First-principles data

compound & space group & system & theory & remark & result \\
\hline
substitutional iridium on an tungsten site in a-W4N & - & averaged over the different sites & RPBE on r²SCAN geometries & not checked against measurements; a learned potential made the glass & energy of substitution with Ir and W chemical potentials taken from the bulk elements -0.37 eV \\
reaction Rh(C2H4)2(acac)* + O* → Rh(CH3C(O)CHC(CH2)O)(C2H4)2* + OH* on Rh(111) & - & acac: acetylacetonate & rev-vdW-DF2 & this method missed its lab check & activation energy Ea (reference: reactants adsorbed separately) 1.06 eV \\
surface reaction H2O(ads) + Br(ads) → HBr(ads) + OH(ads) on Mo(321) & - & - & harmonic transition-state theory on optB88-vdW//rev-vdW-DF2 & the same calculation in rev-vdW-DF2 missed its lab check on barriers & log10(kf/s⁻¹) at 200 °C, per site at unit coverages 1.2; log10(kf/s⁻¹) at 300 °C, per site at unit coverages 3.1; log10(kf/s⁻¹) at 400 °C, per site at unit coverages 4.4; log10 kb (s⁻¹ per site, unit coverages) at 300 °C 11.1 \\
a-InGaZnO4 at a low density of 5.24 g/cm³ & - & In atom (bonded to 5 O; 2.55 Å from the defect) at an O vacancy holding two H (charge +2; as one H on metal and a hydroxyl; the missing O was bonded to 2 Ga and 1 Zn; nearest metals Ga at 1.8 Å, Zn at 2.0 Å, Ga at 2.7 Å, Zn at 3.1 Å and Zn at 3.6 Å) & r2SCAN & not checked against measurements; a learned potential made the glass; without the cell's charged background, about 0.2 eV higher per unit of positive charge; with the core hole its sign may differ & initial-state In 1s core-level binding energy shift relative to the In average in the defect-free film 0.12 eV; initial-state ΔBE(In 1s) vs. the same atom without the defect 0.59 eV \\
AlCl2⁺ + F + 2e⁻ channel in electron ionization of gaseous AlFCl2 & - & - & PBE0-D3(BJ)//ωB97X-D3(BJ) & not checked against measurements & thermochemical threshold Eth(0 K) 14.26 eV \\
HfAg & P4/nmm & DFT-r2SCAN optimised crystal structure & PBEsol + Boltzmann transport with a constant relaxation time & the same calculation in r2SCAN missed its lab check on Hall coefficients for a constant mean free path; a component's sign depends on the scattering that is assumed & ordinary Hall coefficient for B ∥ a and ωcτ ≪ 1 at 295 K (RH < 0 for electrons) 0.453 ×10⁻¹⁰ m³/C; ordinary part of the weak-field Hall coefficient at 295 K for H//c (RH < 0 if electron-like) 0.945 ×10⁻¹⁰ m³/C; ordinary Hall effect (OHE) coefficient averaged over orientations at 295 K (weak field, negative for electrons) 0.617 ×10⁻¹⁰ m³/C \\
(110)-oriented RhAl with Al(N(CH3)2)3F adsorbed on its Al/Rh-terminated surface & - & - & r²SCAN+rVV10//rev-vdW-DF2 & the same calculation in rev-vdW-DF2 missed its lab check & formation energy with Al(s), CH4(g), NH3(g), HF(g) and H2(g) as reference species 1.35 eV \\
initially bare TiN(100), after adsorbing 2.8 Br per nm² & - & removal of one surface atom as TiBr(g), 0.71 nm² cell & rev-vdW-DF2//r²SCAN+rVV10 & not checked against measurements; an upper bound & lowest-energy removal cost among the sites examined, any ligands taken off the surface 8.09 eV \\
oxygen vacancy in amorphous In–Ga–Zn–O (In:Ga:Zn = 1:4:1) & - & mean over O sites coordinated by 2 In and 2 Ga & r2SCAN & a learned potential made the glass; not checked against measurements & ΔE relative to the O-site average, q = +2 -0.26 eV \\
ZrSi2 & Cmcm & substitutional O (O_Si) in the off-centre configuration, Si (4c), 1NN: Si, 2.60 Å & r2SCAN & - & ΔV_rel, 216-site supercell 1.3 Å³; shortest defect–Si distance 1.68 angstrom; O defect-atom offset from the site center, Δr 1.00 angstrom; Bader charge of the O defect atom -1.53 e \\
atomic N adsorbed on Si-terminated tetragonal MoSi2(112) precovered with 9.7 N per nm² & - & 1.24 nm² cell & rev-vdW-DF2 & the surface itself rearranges; the layer rearranges into a lower form than its reference; the layer has a lower arrangement that the search missed; may include a further rebuilding of the surface & q_Bader(ads) -2.02 e; ΔΦ_ads 0.08 eV; highest adsorbate normal-mode frequency (harmonic approximation) 863 cm^-1 \\
a free-standing (001) film of 3 cation layers cut from polar orthorhombic (Pca21) ZrO2 & - & polar axis c, with 1 × (OH⁻ added on the positive face and H⁺ added on the negative face) per 27 Å² cell & HSE06 on r²SCAN+rVV10 geometries & not checked against measurements; rough, as the bare film leaves this phase & energy of reaction of the pristine film with H2O, per charge pair formed on its faces (negative if exothermic) -0.344 eV \\
SiH4 adsorbed on silicon (100)-(2×1) terminated with one Br per dimer atom & - & molecularly adsorbed at 0.85 per nm² & r²SCAN+rVV10 & - & total Bader charge summed over the adsorbate atoms, net of nuclear charge 0.01 e; ΔE_vac on adsorption -0.01 eV \\
aqueous conversion of [Si(C2H3O2)(OH)3] (tetrahedral, singlet, ligand bound by 1 carboxyl O) to [Si(C2H3O2)(OH)3(H2O)] (trigonal bipyramidal, singlet, ligand bound by 1 carboxyl O) & - & balanced by liquid water; ligand, in any protonation state: acetate & PBE0-D3(BJ)/SMD//B3LYP-D4 with no outer waters & not checked against measurements & standard Gibbs energy change at 25 °C 37.3 kJ/mol \\
gas-phase ion-pair formation e⁻ + MgCl(OiPr) → Mg(OiPr)⁺ (rearranged) + Cl⁻ + e⁻ & - & - & PBE0-D3(BJ)//ωB97X-D3(BJ) & not checked against measurements & thermochemical threshold Eth(0 K) 8.30 eV \\
beta-Si3N4 & P6_3/m & titanium at an interstitial site, overall spin moment 1 μB when the defect charge is -1, 0 μB when it is -2 & DD-r²SCAN + one-dimensional multiphonon theory with HSE06 coupling & one charge is never the lowest (negative U); a lower electronic state was found; such values missed their lab check badly, and real capture can be far faster & direct NMP electron capture cross section, 300 K, charge state -1 4.1e-18 cm² \\
aqueous conversion of [Sn(NO3)(H2O)3]⁺ (roughly square pyramidal, singlet, ligand bound by 2 O) to [Sn(NO3)(H2O)2]⁺ (pyramidal, with the ion at the apex, singlet, ligand bound by 2 O) & - & balanced by liquid water; ligand, in any protonation state: nitrate & PBE0-D3(BJ)/SMD//B3LYP-D4 with no outer waters & not checked against measurements & standard Gibbs energy change at 25 °C 5.2 kJ/mol \\
formation of solid Ir and gaseous 4 PF3 + 1/2 CH4 + 1/6 H2O from gas-phase IrH(PF3)4 + 1/6 CH3CH(CH3)OH & - & - & r²SCAN+rVV10//rev-vdW-DF2 & this method missed its lab check, putting depositions too far uphill & reaction energy (electronic) 2.65 eV; Gibbs free energy of reaction at 200 °C and 1 bar partial pressure of each gas -0.21 eV; Gibbs free energy of reaction at 300 °C and 1 bar partial pressure of each gas -0.76 eV; Gibbs free energy of reaction at 400 °C and 1 bar partial pressure of each gas -1.29 eV \\
aqueous cleavage of the Si-O bond of SiH2(OSiH3)-OSiH3 (a cluster model of hydrogen silsesquioxane) by water (helped by H3PO4) & - & explicit solvation by 3 further H2O, 1 mol dm⁻³ etchant, by an associative mechanism & ωB97M-V/SMD//B3LYP-D4 & this method missed its lab check; the change with temperature is unreliable & ΔG‡ at 80 °C (maximum rise in G from the reactants or any prior minimum) 93.2 kJ/mol; log10 of the per-bond transition state theory rate in s⁻¹ at 80 °C in 1 M etchant -0.9; ΔG‡ at 160 °C (maximum rise in G from the reactants or any prior minimum) 110.2 kJ/mol; log10 of the per-bond transition state theory rate in s⁻¹ at 160 °C in 1 M etchant -0.3 \\
reaction Ru(tmm)(CO)2* → Ru(CO)2* + tmm* on Ru(0001) precovered with 9.8 O per nm² & - & 1.02 nm² cell, tmm: trimethylenemethane & rev-vdW-DF2 & this method missed its lab check on clean surfaces' barriers; the layer rearranges into a higher form than its reference, and a lower one may exist; the barrier may be too low, as DFT didn't follow the whole path; DFT didn't follow the whole path & activation energy (Ea) relative to the adsorbed reactant state 3.29 eV; reverse activation barrier from the separately adsorbed products 3.82 eV; transition-state energy relative to that on the clean surface, both referenced to the gas phase 4.28 eV \\
wurtzite ZnO & P63mc & vanadium (V, which isn't a vacancy) on Zn's site, charge +2, spin 1/2, about Cs symmetry, nucleus: Zn with 4 O at 1.93 to 2.09 Å, 3.31 Å from the atom with the most spin, mean of 2 alike & r²SCAN on HSE06 geometries & - & CQ(⁶⁷Zn) 21.9 MHz; Voronoi spin population of the atom 0.004 electrons \\
ScAlGe & Cmcm & r2SCAN cell and atomic positions, with b > c > a & LAK & - & G/A (ballistic) across (001) 0.337 ×10¹⁵ S/m²; G/A (ballistic) across (100) 0.474 ×10¹⁵ S/m²; G/A (ballistic) across (010) 0.321 ×10¹⁵ S/m²; G/A (ballistic) across (110) 0.458 ×10¹⁵ S/m²; G/A (ballistic) across (101) 0.430 ×10¹⁵ S/m²; G/A (ballistic) across (011) 0.341 ×10¹⁵ S/m² \\
gas-phase dissociation Hf(OMe)4(OH2) → Hf(OMe)4 + H2O & - & - & B2GP-PLYP-D3(BJ)//ωB97X-D3(BJ) & not checked against measurements & ΔE_diss(0 K) 0.42 eV \\
Y–Ga co-doped polar o-phase ZrO2 (Pca2_1) with Y on 6.25% and Ga on 6.25% of cation sites, compensated by vacancies on 3.12% of O sites & - & no applied stress, one quasirandom Zr28Y2Ga2O62 supercell, single-domain homogeneous reversal, Pbcm-mediated, O crossing from one side of the cation planes to the other & r²SCAN+rVV10 & - & VTS per cation 33.09 Å³; calculated band-gap energy (at the transition state) 3.67 eV \\